First-principles data

1. MgCa₄Ba (P4/mmm, #123): r²SCAN ρλ along the c-axis 23.24 10⁻¹⁶ Ω m²